Simulation summary

PBEsol (partly with r2SCAN force constants) + T-matrix and Boltzmann transport run on monoclinic gallium oxide, gold substitutional on gallium (Au_Ga), direction-averaged, octahedral Ga position, defect charge +2, N_defect = 1 x 10^20 cm^-3, carrier scattering of phonons omitted (remark: the same calculation in r2SCAN missed its lab check on dopants that give free carriers; the defect's scattering is probably a little low; probably a little high, from the phonon mesh) finished: reduction in lattice thermal conductivity at 300 K = 16 %, 300 K thermal resistivity rise due to defects = 11 m K/kW